DFT results

Within PET-MAD (a learned potential), a Σ5(210) grain boundary in Cu with C in hole 1 and C for its roomy atom and its tight atom taken out is found to have a segregation energy per defect of -1.09 eV, a boundary energy of -1.35 J/m² and an excess volume of 1.65 Å. Within r²SCAN (our DFT code, relaxing), a Σ17(410) grain boundary in Cu with its roomy atom taken out and its tight atom taken out is found to have a segregation energy per defect of -0.337 eV, an excess volume of 0.871 Å and a specific resistance of 0.2663 fΩ m². the oxygen-decorated Σ11(113) boundary in copper (interstitial site no. 1, supercell of 2 base cells) was studied in r²SCAN (VASP, on a learned potential's structure, coarse mesh), where its segregation energy per defect equals -0.758 eV and its boundary energy equals -0.218 J/m². the Ru (10-13) GB (configuration 2, 3× supercell) with a vacancy at its compressed site was studied in PET-MAD (a learned potential), where its segregation energy per defect equals -0.819 eV, its boundary energy equals 1.26 J/m² and its excess volume equals 0.205 Å. Within PET-MAD (a learned potential, grain ang: 16, relaxed ang: 12), a Σ17(410) grain boundary in Cu (structure 2) with S at interstitial sites 1 and 3 is found to have a segregation energy per defect of -1.04 eV and an excess volume of 1.39 Å. a (20-21) grain boundary in Ru with O in hole 1 and B in hole 3 and O for its roomy atom was studied in r²SCAN (our DFT code, relaxing), where its segregation energy per defect equals -1.44 eV, its excess volume equals 1.18 Å and its specific resistance equals 1.150 fΩ m². Within PET-MAD (a learned potential), a Σ13(510) W grain boundary with B and N at interstitial sites 1 and 2, respectively is found to have a segregation energy per defect of -3.06 eV, a boundary energy of -1.60 J/m² and an excess volume of 0.514 Å. the Mo Σ5(310) GB with two C interstitials (sites 1 and 3) and substitutional S (compressed site) was studied in PET-MAD (a learned potential), where its segregation energy per defect equals -1.83 eV and its excess volume equals 1.46 Å. Within PET-MAD (a learned potential), a Σ3(112) grain boundary in Mo with F in hole 1 is found to have a segregation energy per defect of -1.90 eV, a boundary energy of -1.90 J/m² and an excess volume of 0.850 Å. a (10-11) ruthenium grain boundary modeled in a 4-fold cell containing O interstitials in voids 2 and 3 and a substitutional O atom on the compressed lattice site was studied in r2SCAN, where its segregation energy per defect equals -0.998 eV, its boundary energy equals -0.338 J/m², its excess volume equals 0.465 Å and its specific resistance equals 0.6378 fΩ m². a Σ5(310) grain boundary in Cu with O for its roomy atom and S for its tight atom was studied in PET-MAD (a learned potential), where its segregation energy per defect equals -1.11 eV and its excess volume equals 1.37 Å. the Rh Σ5(210) grain boundary with B at interstitial site 1 was studied in LDA (VASP, on a learned potential's structure), where its segregation energy per defect equals -1.39 eV and its boundary energy equals 0.297 J/m².